First-principles data

| Compound | Symmetry | System | Theory | Remark | Result |
|---|---|---|---|---|---|
| RbBS2 | R-3c | - | MS1 | doubtful: it includes the strain energy of another functional's geometry | formation energy -1.00 eV per atom |
| ordered CsMg0.5Cd0.5Sb | P-4m2 | - | mBEEF | - | volume 37.5 Å³ per atom |
| BaWFeP2 | I-4m2 | - | PET-OMat-S (machine-learned potential) | - | formation energy -0.59 eV per atom |
| ordered Ti5Ta0.5Nb0.5 | C2/m | - | PBEsol | doubtful: it relaxed to a cell whose proportions differ from the given one's by over 8% | bulk modulus 128 GPa |
| wolframite-type ZnWO4 | - | - | LDA | - | computed widest gap near the Fermi level 2.915 eV; computed gap between filled and empty levels 2.915 eV |
| BaPd2Sb2 | - | thin (100)-oriented layer, about 7 Å thick, with Cu for the outermost Pd | optB88-vdW | - | work function 3.89 eV |
| BaCu8P4 | P-1 | (100) surface, 10.1 Å film | r2SCAN | - | mean distance to the nearest neighbour 2.341 Å; distance between the film's outermost nuclei 9.252 Å; shortest distance between two atoms 2.201 Å |
| L12 YPd3 | Pm-3m | (111) surface, 4.7 Å film | r2SCAN | - | surface energy 1.44 J/m² |
| Hf4Zr3C2N5 | Cm | B substituting for C (next to 3 Hf and 3 Zr), 1 in 6 | PET-OMAD-S (machine-learned potential) | - | substitution energy 1.18 eV |
| HfZrCoSi2 | C2/m | - | LDA | doubtful: it includes the strain energy of another functional's geometry | formation energy -0.97 eV per atom |
| Fe3Pt5 | P2/m | - | r2SCAN | - | density of states within about 0.4 eV of the Fermi level 0.614 states/eV per atom; largest spin moment on one atom 3.493 μB |
| NbMnRuIr | F-43m | (110) surface, 6.5 Å film | PBEsol | - | work function 4.70 eV |
| PbCdSeTe | P1 | point defect Te(Cd)^{0} (site 2 of 3), 36-atom cell | r2SCAN50 | - | computed widest gap near the Fermi level 2.819 eV; computed gap between filled and empty levels 2.819 eV |
| T′-La2CuO4 | - | point defect Se(Cu), 1 in 5 | vdW-DF-C09 | - | density of states within about 0.4 eV of the Fermi level 0.217 states/eV per atom |
| HfZrTiS6 | Cm | - | PET-OMat-S+D3(BJ) (machine-learned potential) | - | lowest optical phonon at the zone centre (negative if imaginary) -46.04 cm⁻¹ |
| FePdNi | I4mm | (100) surface, 6.5 Å film | r2SCAN | - | computed band gap 0.00 eV |
| Co2NiPt7Cu6 | P1 | - | MACE-MPA-0 (machine-learned potential) | - | shear modulus (Hill average) 51.75 GPa; Young's modulus (Hill average) 142.4 GPa; highest zone-centre vibration of the computed cell 238.1 cm⁻¹; energy of mixing from CoNi4Cu3 and CoPt4Cu3 in the Cm structure -4.518 meV/atom; Poisson's ratio (Hill average) 0.376; longitudinal speed of sound in a polycrystal 4.198 km/s |
| TiAuAl | I4mm | (110) surface, 4.1 Å film | AM05 | doubtful: it includes the strain energy of another functional's geometry | surface energy 1.73 J/m² |
| Sc2Zr2O7 | C2/m | - | rigid-ion Morse (force field) | - | lowest optical phonon at the zone centre (negative if imaginary) -113.8 cm⁻¹ |
| HfNiGe | Pnma | (010) surface, 3.8 Å film | HSE06 | doubtful | computed band gap 0.21 eV |
| RbSnInCl6 | P312 | - | PBEsol | - | lowest optical phonon at the zone centre (negative if imaginary) -28.11 cm⁻¹ |
| MgHgTe2 | Pmn21 | - | PBEsol | - | shear modulus (Hill average) 12.65 GPa; Young's modulus (Hill average) 34.22 GPa; Poisson's ratio (Hill average) 0.353; longitudinal speed of sound in a polycrystal 3.079 km/s; transverse speed of sound in a polycrystal 1.468 km/s; elastic Debye temperature 151.8 K |
| RhPd | - | thin (11-20)-oriented layer, about 10 Å thick, with Au for the outermost Pd | HSE06 | - | density of states within about 0.2 eV of the Fermi level 0.913 states/eV per atom |
| Zr6PdIn | Pm-3 | point defect Zn(In), 1 in 4 | r2SCAN | - | density of states within about 0.4 eV of the Fermi level 1.039 states/eV per atom |
| SrMg2Rh | Cmcm | (001) surface, 8.0 Å film | SOGGA | - | computed band gap 0.00 eV |
| Ti3MnRh4 | P4/mmm | point defect V(Ti)^{0} (next to 8 Rh and 6 Ti), 32-atom cell, from the pure elements | PBEsol | not the ground state | formation energy 1.80 eV |
| LaFeIrSi2 | I-4m2 | (100) surface, 12.2 Å film | PET-OMat-S (machine-learned potential) | - | surface energy 1.72 J/m² |
| BaCoTe2O8 | C2/m | (100) surface, 8.5 Å film | MACE-MPA-0 (machine-learned potential) | - | surface energy 0.62 J/m² |
| Mn3FePt2Ni6 | Pmm2 | point defect Mn(Pt)^{0} (next to 1 Fe, 3 Mn and 8 Ni), 24-atom cell | PBEsol | - | density of states within about 0.4 eV of the Fermi level 1.075 states/eV per atom; spin polarisation near the Fermi level 13.51 %; net spin moment of the cell 35.66 μB; largest spin moment on one atom 3.302 μB |
| NaBi2NbO6 | P2_1/c | - | PBEsol | - | mean electron effective mass 0.88 electron masses |
| TaWS4 | P-6m2 | point defect Cr(W), 1 in 4 | rev-vdW-DF2 | - | density of states within about 0.4 eV of the Fermi level 0.357 states/eV per atom |
| PtNi2Cu3 | P-6m2 | - | r2SCAN | - | formation energy 0.04 eV per atom |